DFT (r2SCAN) run on AlScN2 (space group C2/m) finished: shortest distance from Al to its first shell of neighbours = 2.045 Å, longest distance from Al to its first shell of neighbours = 2.192 Å
hybrid DFT (HSE06) run on Ga2AlB3N2P4 (space group Cm, No. 8) finished: shortest distance from Al to its first shell of neighbours = 2.205 Å, longest distance from Al to its first shell of neighbours = 2.253 Å